Calculations on the (001) surface of NaInSi2O6 clinopyroxene (7.7 Å slab) with r²SCAN yield an ionization potential of 5.91 eV. Calculations on the (010) surface of InAlBSb3 (Imm2) (4.2 Å slab) with v2-sregTM yield an ionization potential of 4.55 eV. Calculations on the (110) surface of Mg3BN3 (P4/mmm) (6.5 Å slab) with HSE yield an ionization potential of 4.45 eV. Calculations on the (110) surface of Al2SiTe (I-42d) (14.7 Å film) with mBEEF yield an ionization potential of 5.38 eV. With HSE, we obtain for the (100) surface of KNa4I5 (Immm) (6.9 Å slab) an ionization potential of 5.98 eV. With sX-LDA, we obtain for the (100) surface of CsBeF3 (P212121) (7.2 Å slab) an ionization potential of 9.32 eV. Calculations on a two-dimensional (2D) nanosheet of WMoS2Se2 (P2/m) (3-layer slab) with optB86b-vdW (remark: doubtful) yield an ionization potential of 5.55 eV. Calculations on the (010) surface of Pb3SnS4 (P21/m) (10.3 Å slab) with r2SCAN+rVV10 yield an ionization potential of 4.48 eV. Calculations on the (100) surface of LiMgBN2 (I-4m2) (3.8 Å slab) with revTPSS yield an ionization potential of 4.69 eV. Calculations on the (11-20) surface of Al4PAsSb2 (P3m1) (6.2 Å slab) with GGA-PBEsol yield an ionization potential of 5.13 eV. With HSE12s, we obtain for the (001) surface of Ba2TaN3 (C2/c) (13.2 Å slab) an ionization potential of 4.14 eV. Calculations on the (100) surface of Zn3S2Te (Imm2) (9.9 Å film) with HSEsol yield an ionization potential of 6.34 eV. Calculations on the (11-20) surface of Pb4SnSeTe4 (R-3m) (4.5 Å slab) with r2SCAN+rVV10 yield an ionization potential of 4.80 eV. With r²SCAN, we obtain for the (010) surface of Sc4S5Se (C2/m) (7.4 Å slab) an ionization potential of 6.30 eV. With HSE06+D3, we obtain for a two-dimensional (2D) nanosheet of SrH2S2 (P-3m1) (2-layer slab) an ionization potential of 5.98 eV. Calculations on the (100) surface of MgNiO3 (Pnma) (10.2 Å slab) with r²SCAN yield an ionization potential of 6.56 eV. With HSE, we obtain for a N_O center (site 2 of 2) in a sheet of MoO2Cl2 (25% N substitution) an ionization potential of 8.32 eV. With HSE, we obtain for the (010) surface of Sn5S6 (C2/m) (11.2 Å slab) an ionization potential of 5.26 eV. With vdW-DF3-opt1, we obtain for the (010) surface of SrMgZn2F8 (Cmmm) (3.5 Å slab) an ionization potential of 6.96 eV. With HSE, we obtain for the (010) surface of MgCdSeTe (Cc) (13.2 Å film) an ionization potential of 6.30 eV. With HSE, we obtain for the (110) surface of Rb2LiAlH6 (Fm-3m) (11.3 Å film) an ionization potential of 4.91 eV. Calculations on a two-dimensional (2D) nanosheet of Ge2SeTe (P21/m) (layer number N = 1) with optPBE-vdW yield an ionization potential of 4.44 eV. Calculations on the (100) surface of Cs2TeCl4Br2 (I4/mmm) (11.3 Å film) with r2SCAN+D4 yield an ionization potential of 6.50 eV. With GGA-PBEsol, we obtain for the (11-20) surface of MgCN2 (R-3m) (8.2 Å slab) an ionization potential of 5.30 eV.